Calculations on rock-salt TmAs (space group Fm-3m) with r²SCAN yield an interband ε2 (0.5 eV) of 2.1, an interband ε2 (0.75 eV) of 0.28, an interband ε2 (1 eV) of 2.9, an interband ε2 (1.25 eV) of 9.4, an interband ε2 (1.5 eV) of 12 and an interband ε2 (2 eV) of 11.